crystal, space group, method, volume [Å^3/atom]
CaIr2SiPb, I4mm, r²SCAN, 19.8